Simulation summary

2×1-reconstructed Si(100) with each dimer atom terminated by one H, reaction Si-H* + ZrCl4 → Si-ZrCl3* + HCl (ligand exchange on a hydrogen-ended surface), 1.18 nm² cell / r2SCAN+rVV10 / ΔE_ZPE of the intrinsic activation barrier (adsorbed state → TS) -0.06 eV / difference in zero-point energy between the transition state and the separated reactants -0.05 eV / zero-point correction to E_ads before reaction 0.01 eV / zero-point correction to ΔE_rxn, from the separated reactants to the separated products -0.05 eV